With harmonic transition-state theory on RPBE//rev-vdW-DF2, we obtain for CH3CH(CH3)OH* → CH3CH(CH3)O* + H* on Ru(0001) at a MeCp precoverage of 1.9 nm⁻² (1.59 nm² surface supercell) (remark: may be too fast, as any rise to the separated fragments isn't counted; the reactant is unbound in this method, so this means little) a log10 of the forward rate constant in s⁻¹ (200 °C) of 7.1, a log10 of the forward rate constant in s⁻¹ (300 °C) of 8.1 and a log10 of the forward rate constant in s⁻¹ (400 °C) of 8.8.
With optB86b-vdW, we obtain for a bilayer of HfSSe (Se-Hf-S from the bottom) on ZrS2 in AbC CaB stacking (sites lettered from the bottom, anions in capitals, strained to a common lattice) (remark: not checked against measurements) an electrostatic potential step (vacuum above minus below) of 85.4 mV.
Calculations on Ni_{Ti} in rutile (TiO2) (total magnetic moment 0 μB for q = 0 and 1 μB for q = -1) with DD-r2SCAN (remark: the same atoms are lower as another defect; the spin is unsure; depends on the cell's size; the host itself traps this carrier about as well) yield a transition level above valence band (0/-1) of 0.54 eV and a transition level below conduction band (0/-1) of 2.94 eV.
Calculations on rhenium diffusing interstitially in Mo3Si (Pm-3n, cubic) with optB86b-vdW on r2SCAN geometries (remark: not checked against measurements) yield a migration barrier (in all three dimensions) of 1.56 eV, a solution energy at the highest saddle (against bulk Re) of 8.51 eV, an energy of the true interstitial above the lowest form, where it takes a host atom's site of 0.45 eV and a migration barrier as a true interstitial, never resting on a host atom's site of 1.11 eV.
With r2SCAN, we obtain for an O atom (bonded to 1 In and 3 Zn; 3.08 Å from the defect) at an O vacancy (charge +2; the missing O was bonded to 2 In and 2 Zn; nearest metals Zn at 2.1 Å, In at 2.2 Å, In at 2.3 Å, Zn at 2.4 Å and Zn at 3.2 Å) in amorphous In-Ga-Zn-O (In:Ga:Zn = 5:1:6) (remark: not checked against measurements; a learned potential made the glass; without the cell's charged background, about 0.2 eV higher per unit of positive charge; with the core hole its sign may differ) an initial-state O 1s binding-energy shift (relative to its element's mean in the defect-free film) of 0.38 eV and an initial-state O 1s binding-energy shift (relative to the same atom without the defect) of 0.29 eV.
Calculations on thallium interstitial in amorphous Al2O3 (charge +2, Fermi level at the gap centre, ⟨lowest-energy site⟩ averaged over the simulation cells) with PBEsol on r2SCAN geometries (remark: not checked against measurements; a learned potential made the glass; charge or spin leaves the guest in some cells; the glass settled further in some cells; this method may prefer other sites) yield a solution energy (against bulk Tl) of 2.83 eV and a solution energy (against a free Tl atom) of 0.44 eV.
Calculations on gaseous MoOClI (name: chloroiodooxomolybdenum) with binary-encounter-Bethe (BEB) theory on G0W0 levels//ωB97X-D3(BJ) (remark: not checked against measurements) yield an electron-impact ionization rate coefficient (Maxwellian electrons, kT = 2 eV) of 5e-16 m³/s, an electron-impact ionization rate coefficient (Maxwellian electrons, kT = 3 eV) of 4e-15 m³/s, an electron-impact ionization rate coefficient (Maxwellian electrons, kT = 5 eV) of 2.4e-14 m³/s and an electron-impact ionization rate coefficient (Maxwellian electrons, kT = 10 eV) of 1.2e-13 m³/s.
With r2SCAN, we obtain for Y at the Σ17 (530)[001] STGB in bcc Mo (segregation site: most compressed Mo, boundary area per solute atom = 0.87 nm²) (remark: this method missed its lab check) a segregation energy from a substitutional site in bulk Mo (negative if bound) of 0.14 eV.
With HSE06, we obtain for an O vacancy with added H near the interface of amorphous Al2O3 on amorphous SiO2 (1.7 Å into the amorphous SiO2 from interface 1) (remark: one site in one model) a net spin moment (charge state -1) of 0.00 μB, a length of the H atom's shortest bond, to Si (charge state -1) of 1.493 Å and an intrinsic atomic orbital (IAO) charge of the H atom (charge state -1) of -0.23 e.
Calculations on F on O's site next to Hf on Al's site in alpha-Al2O3 (R-3c) (charge +1, spin 1/2, about C1 symmetry, nucleus: O with 3 Al at 1.81 to 1.96 Å and 1 Hf at 2.12 Å, 2.12 Å from the atom with the most spin) with r2SCAN on HSE06 geometries (remark: in a test radical the isotropic part was over 25% off the all-electron value) yield an isotropic ¹⁷O hyperfine coupling a of -35.0 MHz and an axial ¹⁷O hyperfine coupling b (A∥ = a + 2b) of -8.16 MHz.
Calculations on a 4-atom Nb cluster on TiN(111) terminated by a complete O layer at the positions of the next N layer (most stable cluster geometry obtained, surface reaction not included) with RPBE (remark: the same calculation in r2SCAN+rVV10 missed its lab check; rests on an intact structure that is metastable against reacting with the surface; an idealized termination) yield a binding energy per atom against isolated adatoms (positive if bound) of -0.11 eV, an energy per atom relative to the bulk metal of 1.78 eV and a binding energy per atom against free atoms (positive if bound) of 4.60 eV.
Calculations on the elementary step SiH2I2(ads) → SiH2I(ads) + I(ads) on Ni-terminated δ-Ni2Si(100) (cell axes b < a < c) at Ni precoverage of 22.9 nm⁻² (1.05 nm² surface supercell) with RPBE//rev-vdW-DF2 (remark: an adsorbed state may be short-lived; the saddle is mainly another motion than the bond's breaking; further bonds break past the saddle) yield a reverse activation barrier from the separately adsorbed products of 2.44 eV.
Calculations on an O atom (bonded to 1 Ga and 3 Zn; 2.58 Å from the defect) at an O vacancy with one H 3.9 Å away (charge -1; as H on metal; the missing O was bonded to 4 Zn; the metals nearest to the vacant site are Zn at 1.6 Å, Zn at 1.8 Å, Zn at 1.9 Å, Zn at 2.1 Å and Zn at 2.9 Å) in amorphous Ga-Zn oxide (Ga:Zn = 1:2) with LAK on r2SCAN geometries (remark: such values missed their lab check; a learned potential made the glass; it may ionize in a larger cell; metals trap two of the electrons, and in HSE06 such forms are almost never as stable as charge +1) yield a quadrupole coupling C_Q of ¹⁷O of -3.20 MHz.
Calculations on the (Li_{i}–In_{Hf}) defect complex in monoclinic HfO2 (P21/c, monoclinic) (charge +1, spin 1/2, about C1 symmetry, nucleus: O with 3 Hf at 2.04 to 2.12 Å, 2.78 Å from the atom with the most spin) with HSE06 yield a net p spin on the atom (in its PAW sphere) of 0.026 electrons.
With r2SCAN+rVV10, we obtain for Ca-doped tetragonal (P42/nmc) ZrO2 with Ca on 6.25% of cation sites and compensating vacancies on 3.12% of O sites (polar-phase (001) in-plane lattice, ε_∥ = 0%, this phase in its lowest-energy epitaxial orientation, single quasirandom Zr30Ca2O62 supercell) (remark: the tetragonal cell is distorted, and is tetragonal only on average) a mean Born effective charge of Ca of 2.50 e, a mean Born effective charge of Zr of 5.37 e and a mean Born effective charge of O of -2.68 e.
With RPBE ΔSCF on r2SCAN+rVV10 geometries, we obtain for an O atom (in C5MoO5; bonded to C; one of 3 alike) of the adsorbed product of the step Mo(CO)6 → Mo(CO)5* + CO* on bare Co(0001) (coverage 1.19 per nm²) (remark: its lab check passed, but had no case like this; the product may have lower forms) a core-level O 1s binding energy (from the Fermi level, calibrated to one measured line) of 532.28 eV.